## MgZnO2 (Pmc21) with F on 6.25% of the O sites (2.6×10²¹ cm⁻³), ordered alloy, periodic array of neutral dopants, site beside 2 Mg and 2 Zn, at the undoped r2SCAN lattice, site symmetry m, no spin-orbit coupling
TASK on r²SCAN geometries results
remark: the same calculation in HSE06 missed its lab check; another form is close in energy, and other methods may prefer it
rigid-band optical effective mass of the undoped host along the a axis at the same electron density: 0.585 m_e
optical (conductivity) effective mass of electrons in the b direction (undoped host, RBA, same carrier density): 0.621 m_e
conductivity effective mass along c (pristine host, rigid-band model, same electron density): 0.593 m_e